Within DFT (PBE), rhombohedral MgHfO3 (magnesium hafnate) in No. 148 is found to have a shear modulus (Hill average) of 75.30 GPa, a Young's modulus (Hill average) of 193.5 GPa, an elastic constant C11 of 289.9 GPa, an elastic constant C12 of 129.2 GPa, an elastic constant C13 of 76.00 GPa and an elastic constant C33 of 228.9 GPa.

ZnGeHfSnO6 in R3 was studied in DFT (LDA), where its hole mass (harmonic mean over directions) equals 2.338 m_e.

Within DFT (PBEsol), orthorhombic Ag2Cu3Mg3 in No. 21 is found to have a volume of 15 Å³/atom.

Within DFT (PBE), a film, in (0001) orientation, of In (indium) (~14 Å thick, outermost In replaced by Ag) (remark: doubtful) is found to have a height between the outermost atoms of 9.912 Å.

A cadmium-for-gold substitution (Cd_Au) (next to 5 In and 3 Sb) in rhombohedral In3Au2Sb in No. 160 (1 of 8 replaced) was studied in DFT (PBEsol), where its lattice constant a equals 4.652 Å, its lattice constant c equals 23.32 Å, its mean distance from the doped site to its 8 nearest neighbours equals 2.962 Å and its change in volume per atom equals 1.544 %.

orthorhombic GaInAlPSb2 in No. 20 was studied in PET-MAD-S 1.6 (machine-learned potential), where its formation energy equals -0.3 eV/atom.

A tellurium-for-arsenic substitution (Te_As) in zincblende aluminum arsenide (1 of 16 replaced) was studied in DFT (PBE), where its lattice constant a equals 5.760 Å, its mean distance from the doped site to its 4 nearest neighbours equals 2.741 Å and its change in volume per atom equals 1.403 %.

Within DFT (PBE), the (11-20) surface of Au2In3Sn in R3m (4.6 Å film) (remark: doubtful) is found to have a density of states within about 0.2 eV of the Fermi level of 0.561 states/eV per atom.

Within PW91, a platinum-for-ruthenium substitution (Pt_Ru) (site 2 of 4) in orthorhombic Ru9NbTa2 in No. 65 (doped with 5.56% platinum) is found to have a density of states within about 0.4 eV of the Fermi level of 1.054 states/eV per atom.

Within DFT (PBEsol), the (110) surface of chalcopyrite copper gallium diselenide (thickness t = 5.9 Å) is found to have an ionization potential of 5.3 eV.

Within DFT (PBEsol), Sn2PbSi in R3m is found to have a volume of 32 Å³/atom.

Within HSE06@PBE, the (11-20) surface of hexagonal lanthanum oxide in No. 164 (thickness t = 9.8 Å) is found to have an electron affinity of 0.9 eV. Measurements on La2O3 (P-3m1) find an electron affinity of 1.9 eV.

Within DFT (PBEsol), the (110) surface of orthorhombic NiCoB in No. 69 (thickness t = 7.1 Å) is found to have a surface energy of 2.9 J/m2.

Within optB88-vdW, a neutral As-on-Nb antisite in NbAsP in C2/m (36-atom cell, from the pure elements) (remark: doubtful: it includes the strain energy of another functional's geometry) is found to have a formation energy of 4.1 eV.

The (100) surface of orthorhombic zinc germanium nitride (thickness t = 5.5 Å) was studied in DFT (PBEsol), where its ionization potential equals 5.7 eV.

WGeSi in I4mm was studied in DFT (PBEsol), where its lattice constant a equals 3.256 Å, its lattice constant c equals 7.997 Å, its density equals 11.15 g/cm³, its mean distance to the nearest neighbour equals 2.621 Å and its mean distance from W to its 10 nearest neighbours equals 2.657 Å.